Simulation summary

At the scalar-relativistic CCSD(T) level, an isolated pair of neutral Cu and Rb atoms (lowest electronic state found, head-on collision, by centre-of-mass energy) (remark: not checked against measurements) shows an apsis of the collision at 1000 eV of 0.595 Å and an apsis of the collision at 3000 eV of 0.4132 Å.
According to scalar-relativistic CCSD(T), an isolated pair of neutral Ar and Lu atoms (lowest electronic state found, head-on collision, by centre-of-mass energy) (remark: not checked against measurements) has an apsis of the collision at 1000 eV of 0.589 Å.
According to scalar-relativistic r²SCAN, an isolated pair of neutral Rh and Pb atoms (lowest electronic state found, head-on collision, by centre-of-mass energy) (remark: not checked against measurements) has an apsis of the collision at 1000 eV of 0.754 Å and an apsis of the collision at 3000 eV of 0.554 Å.
At the scalar-relativistic CCSD(T) level, the isolated neutral Rb–Hg diatomic system (lowest electronic state found, head-on collision, by centre-of-mass energy) (remark: not checked against measurements) shows an apsis of the collision at 1000 eV of 0.719 Å and an apsis of the collision at 3000 eV of 0.523 Å.
At the scalar-relativistic r²SCAN level, the isolated neutral Te–Pb diatomic system (lowest electronic state found, head-on collision, by centre-of-mass energy) (remark: not checked against measurements; lacks spin-orbit coupling, which matters here) shows an apsis of the collision at 1 eV of 2.038 Å, an apsis of the collision at 3 eV of 1.966 Å, an apsis of the collision at 10 eV of 1.808 Å, an apsis of the collision at 30 eV of 1.586 Å and an apsis of the collision at 100 eV of 1.302 Å.
According to scalar-relativistic r²SCAN, the isolated neutral Ga–Ru diatomic system (lowest electronic state found, head-on collision, by centre-of-mass energy) (remark: not checked against measurements) has an apsis of the collision at 1000 eV of 0.615 Å and an apsis of the collision at 3000 eV of 0.4433 Å.
According to scalar-relativistic r²SCAN, the isolated neutral Cs–Ir diatomic system (lowest electronic state found, head-on collision, by centre-of-mass energy) (remark: not checked against measurements; lacks spin-orbit coupling, which matters here) has an apsis of the collision at 1 eV of 1.976 Å, an apsis of the collision at 3 eV of 1.884 Å, an apsis of the collision at 10 eV of 1.717 Å, an apsis of the collision at 30 eV of 1.517 Å and an apsis of the collision at 100 eV of 1.263 Å.
According to scalar-relativistic ωB97M-V, an isolated pair of neutral Zn and Re atoms (lowest electronic state found, head-on collision, by centre-of-mass energy) (remark: not checked against measurements) has an apsis of the collision at 300 eV of 0.875 Å, an apsis of the collision at 1000 eV of 0.657 Å and an apsis of the collision at 3000 eV of 0.4827 Å.
At the scalar-relativistic MP2 level, the isolated neutral Rb–Ru diatomic system (lowest electronic state found, head-on collision, by centre-of-mass energy) (remark: not checked against measurements) shows an apsis of the collision at 1000 eV of 0.654 Å and an apsis of the collision at 3000 eV of 0.4666 Å.
According to scalar-relativistic ωB97M-V, an isolated pair of neutral Si and Ag atoms (lowest electronic state found, head-on collision, by centre-of-mass energy) (remark: not checked against measurements) has an apsis of the collision at 1000 eV of 0.535 Å and an apsis of the collision at 3000 eV of 0.3639 Å.
At the scalar-relativistic CCSD(T) level, an isolated pair of neutral Zn and Sr atoms (lowest electronic state found, head-on collision, by centre-of-mass energy) (remark: not checked against measurements; less sure, as one determinant describes the pair poorly) shows an apsis of the collision at 10 eV of 1.740 Å and an apsis of the collision at 30 eV of 1.373 Å.
At the scalar-relativistic Hartree-Fock level, an isolated pair of neutral Ag and Re atoms (lowest electronic state found, head-on collision, by centre-of-mass energy) (remark: not checked against measurements) shows an apsis of the collision at 300 eV of 0.969 Å, an apsis of the collision at 1000 eV of 0.734 Å and an apsis of the collision at 3000 eV of 0.540 Å.